Computed values

Calculations on F on O's site in hexagonal La2O3 (P-3m1) (on the O site with 6 La neighbours at a mean 2.73 Å, net spin 1 μB at charge 0 and 0 μB at charge -1, in a metastable form at charge -1) with HSE06 hybrid DFT (remark: the host also self-traps holes; such energies were too low in their lab check) yield a vertical optical emission energy, defect to valence band, charge -1 before capture of 4.31 eV.
Calculations on the (V_Ga + Te_As) complex in GaAs (total magnetic moment 2 μB for q = 0 and 1 μB for q = -1) with HSE06 hybrid DFT (remark: such energies were too low in their lab check) yield a vertical optical emission energy, conduction band to defect, charge 0 before capture of 0.87 eV and a vertical optical transition energy for hole ionization at q = 0 of 0.47 eV.
With HISS, we obtain for Cu on Zr's site in monoclinic ZrO2 (P21/c) (net spin 3 μB at charge +2 and 2 μB at charge +1) (remark: the same atoms are lower as another defect; the spin is unsure; such values missed their lab check) a vertical optical emission energy, conduction band to defect, charge +2 before capture of 3.88 eV.
Calculations on the (H_i + Zn_In) complex in bixbyite In2O3 (Ia-3, no. 206) (In site in a shell of 6 O, mean radius 2.19 Å, charge states +1 and 0 with net moments of 1 μB and 0 μB respectively, the 0 state being metastable) with r2SCAN meta-GGA (remark: such energies were too low in their lab check) yield a vertical optical emission energy, conduction band to defect, charge +1 before capture of 1.02 eV.
With HISS, we obtain for Re on Zn's site in wurtzite ZnO (P63mc) (net spin 1 μB at charge +4 and 2 μB at charge +3) (remark: an unsure charge correction; such values missed their lab check) a vertical optical emission energy, conduction band to defect, charge +4 before capture of 2.00 eV and a vertical optical transition energy for hole ionization at q = +4 of 1.46 eV.
With DD-r2SCAN, we obtain for the (C_Si + Al_Si) complex in α-quartz SiO2 (total magnetic moment 1 μB for q = 0 and 0 μB for q = -1) (remark: such values missed their lab check) a vertical optical emission energy, conduction band to defect, charge 0 before capture of 3.98 eV, a vertical absorption energy for exciting an electron from the defect at charge -1 to the conduction band of 8.87 eV, a vertical optical emission energy, defect to valence band, charge -1 before capture of 1.71 eV and a vertical optical transition energy for hole ionization at q = 0 of 6.60 eV.
Calculations on Ta_Hf in HfZrO4 (Pc, no. 7) (total magnetic moment 1 μB for q = -2 and 0 μB for q = -3) with DD-r2SCAN (remark: one charge is never the lowest (negative U); a lower electronic state was found; the host also self-traps holes; such values missed their lab check) yield a vertical optical emission energy, defect to valence band, charge -3 before capture of 4.37 eV.
Calculations on the (Si_N + Mg_Si) complex in beta-Si3N4 (N site in a shell of 3 Si, mean radius 1.74 Å, charge states +2 and +1 with net moments of 1 μB and 0 μB respectively, the +1 state being metastable) with HISS (remark: it has rearranged away from the named sites; a lower electronic state was found; such values missed their lab check) yield a vertical optical emission energy, conduction band to defect, charge +2 before capture of 1.95 eV, a vertical absorption energy for exciting an electron from the defect at charge +1 to the conduction band of 3.90 eV, a vertical optical emission energy, defect to valence band, charge +1 before capture of 2.72 eV and a vertical optical transition energy for hole ionization at q = +2 of 4.68 eV.
Calculations on interstitial W in monoclinic HfO2 (P21/c) (net spin 1 μB at charge +1 and 0 μB at charge 0) with HISS (remark: the spin is unsure; such values missed their lab check) yield a vertical optical emission energy, conduction band to defect, charge +1 before capture of 0.46 eV and a vertical absorption energy for exciting an electron from the defect at charge 0 to the conduction band of 2.25 eV.
Calculations on As on Si's site next to Cl on C's site in 4H-SiC (P63mc) (on the hexagonal site of C and the hexagonal site of Si, net spin 1 μB at charge +1 and 0 μB at charge 0) with DD-r2SCAN (remark: depends on the cell's size; such values missed their lab check) yield a vertical optical emission energy, conduction band to defect, charge +1 before capture of 0.40 eV, a vertical absorption energy for exciting an electron from the defect at charge 0 to the conduction band of 1.31 eV, a vertical optical emission energy, defect to valence band, charge 0 before capture of 2.19 eV and a vertical optical transition energy for hole ionization at q = +1 of 3.10 eV.
With DD-r2SCAN, we obtain for the (Sn_In + N_O) complex in monoclinic InGaZnO4 (P2/m, no. 10) (in the cation-ordered cell, at the In site with 6 O nearest neighbours (average bond 2.19 Å) and the O site with 3 In and 1 Zn nearest neighbours (average bond 2.12 Å), spin moment 2 μB for charge +2 and 1 μB for charge +1, with the charge-+1 state metastable) (remark: one charge is never the lowest (negative U); the pair isn't bound at some charges; such values missed their lab check) a vertical optical emission energy, conduction band to defect, charge +2 before capture of 1.90 eV, a vertical absorption energy for exciting an electron from the defect at charge +1 to the conduction band of 4.03 eV and a vertical optical transition energy for hole ionization at q = +2 of 2.18 eV.
With HISS, we obtain for the (V_O + Li_Ga) complex in β-Ga2O3 (C2/m, no. 12) (3 Ga around the O site (mean 1.91 Å) and 6 O around the Ga site (mean 2.00 Å), M = 1 μ_B for charge -1, 0 μ_B for charge -2, charge -2 in its metastable form) (remark: one charge is never the lowest (negative U); the host also self-traps holes; such values missed their lab check) a vertical optical emission energy, defect to valence band, charge -2 before capture of 2.09 eV.
With r2SCAN meta-GGA, we obtain for V_S in 2H-MoS2 (P6_3/mmc, no. 194) (total magnetic moment 0 μB for q = 0 and 1 μB for q = -1) (remark: may be a broken-symmetry spin state; such energies were too low in their lab check) a vertical optical emission energy, conduction band to defect, charge 0 before capture of 0.28 eV, a vertical absorption energy for exciting an electron from the defect at charge -1 to the conduction band of 0.43 eV, a vertical optical emission energy, defect to valence band, charge -1 before capture of 0.56 eV and a vertical optical transition energy for hole ionization at q = 0 of 0.71 eV.
Calculations on the (V_N + V_Al) complex in AlN (total magnetic moment 0 μB for q = +2 and 1 μB for q = +1) with DD-r2SCAN (remark: the spin is unsure; may be a broken-symmetry spin state; such values missed their lab check) yield a vertical optical emission energy, conduction band to defect, charge +2 before capture of 4.06 eV, a vertical absorption energy for exciting an electron from the defect at charge +1 to the conduction band of 5.67 eV, a vertical optical emission energy, defect to valence band, charge +1 before capture of 0.98 eV and a vertical optical transition energy for hole ionization at q = +2 of 2.59 eV.
Calculations on Cl_O in cubic Y2O3 (Ia-3, no. 206) (total magnetic moment 1 μB for q = 0 and 2 μB for q = -1) with DD-r2SCAN (remark: the host also self-traps holes; such values missed their lab check) yield a vertical optical emission energy, defect to valence band, charge -1 before capture of 4.49 eV.
With r2SCAN meta-GGA, we obtain for C on Al's site next to a vacancy of O in alpha-Al2O3 (R-3c) (net spin 0 μB at charge +3 and 1 μB at charge +2, in a metastable form at charge +2) (remark: it has rearranged away from the named sites; one charge is never the lowest (negative U); an unsure charge correction; such energies were too low in their lab check) a vertical optical emission energy, conduction band to defect, charge +3 before capture of 2.35 eV, a vertical absorption energy for exciting an electron from the defect at charge +2 to the conduction band of 5.72 eV, a vertical optical emission energy, defect to valence band, charge +2 before capture of 1.43 eV and a vertical optical transition energy for hole ionization at q = +3 of 4.80 eV.